{"formula": "NbIr₂Rh", "sg": "No. 123", "case": "substitutional molybdenum impurity at the niobium site, 1 in 8", "xc": "PET-OMAD-S (machine-learned potential)", "energy of substitution [eV]": 1.30}
{"formula": "WFePd₆", "sg": "No. 123", "case": "substitutional nickel impurity at the iron site, 1 in 4", "xc": "HSE06 hybrid DFT", "net spin magnetisation per cell [μ_B]": 14.5, "maximum spin magnetic moment on a single atom [μ_B]": 3.692}
{"formula": "Zr₂PdNiCu₂Ga₂", "sg": "No. 115", "case": "neutral vacant copper site (14-fold site), 32-atom cell, from the pure elements", "xc": "DFT (PBEsol)", "defect formation enthalpy ΔH_f [eV]": 0.34}
{"formula": "MgNi₂AsO₆", "sg": "No. 146", "xc": "HSE06 hybrid DFT", "remark": "doubtful: the cell's symmetry or starting geometry may have kept it from a lower structure", "electronic density of states near the Fermi level (within about 0.4 eV) [states/eV per atom]": 0.176, "spin polarization P close to the Fermi level [%]": 100, "maximum spin magnetic moment on a single atom [μ_B]": 1.628}